First-principles data

formula, symmetry, system, method, remark, E_vac − E_VBM [eV]
gadolinium scandium oxide (GdScO3), #11, "(001)-oriented surface, 12.0 Å thick film", r²SCAN, -, 5.68
RbNaCdO2, -, "(001) film, about 7 Å thick (on the ordered crystal's own axes)", r²SCAN, -, 3.84
aluminum phosphide (AlP), #136, "(001)-oriented surface, 7.8 Å thick film", PBEsol+D3(BJ), -, 5.96
laurionite-type SrHOI (010), -, 6.3 Å thick film, PBEsol, -, 5.15
Hg4TeSO8, #3, "2D form, 1 layer thick", rev-vdW-DF2, -, 7.17
ordered Zr0.5Ti0.5I2, -, 2D form, HLE16, -, 5.54
copper zirconium sulfide (Cu2ZrS3), #11, "2D form, 3L", HSE06+D3, -, 6.04
Al6TeSe5, -, 2D form, HSE06@PBE, -, 5.65
MnTeMoO6, #18, "2D form, 2L", HSE03, not the ground state, 7.34
MgLa2SiO6, I4/m, "(100) surface, 8.0 Å film", optPBE-vdW, -, 6.15
lutetium yttrium oxide (LuYO4), #8, "(010)-oriented surface, 3.6 Å thick film", HSEsol+SOC, -, 5.71
CsPSSe2 (110), #71, 17.0 Å thick film, PBEsol, -, 4.83